Computed values

O(2×2)/Ru(0001) surface with hcp-site O at 1/4 ML coverage, surface Ru atom (bonded to 9 Ru, and to C of the adsorbate; 1.2 Å below the adsorbate-free surface's top heavy atom; one of 2 alike) beside reacted InMe3 (split into CH3In (on Ru) and 2 × CH3 (on Ru)), surface coverage 0.99 nm⁻² by PBEsol ΔSCF on r2SCAN+rVV10 geometries (remark: its lab check passed, but had no case like this; other products may be lower) -> Ru 3d5/2 core-level binding energy (CLBE, Fermi-level reference, aligned to one measured peak) 279.66 eV, EB(Ru 3d5/2) − EB(substrate Ru 3d5/2) -0.33 eV
clean RuAl(110) surface, surface Ru atom (bonded to H, 6 Al and 4 Ru; level with the adsorbate-free surface's top heavy atom; one of 2 alike) beside reacted SiH3 (split into SiH (on Ru) and 2 × H (on Ru)), surface coverage 1.00 nm⁻² by r2SCAN ΔSCF on r2SCAN+rVV10 geometries (remark: its lab check passed, but had no case like this; its calibration, in a metal, may not carry over; other products may be lower) -> Ru 3d5/2 core-level binding energy (CLBE, Fermi-level reference, aligned to one measured peak) 278.62 eV
uncovered (110) face of tungsten, Ru atom (bonded to 6 C, and to 3 W of the surface) of intact adsorbed Ru(EtCp)2, surface coverage 0.88 nm⁻² by r2SCAN ΔSCF on r2SCAN+rVV10 geometries (remark: its lab check passed, but had no case like this; partly dissociated, with a bond stretched by over 18%; its calibration, in a metal, may not carry over; less sure for a transition metal in a compound) -> Ru 3d5/2 core-level binding energy (CLBE, Fermi-level reference, aligned to one measured peak) 279.76 eV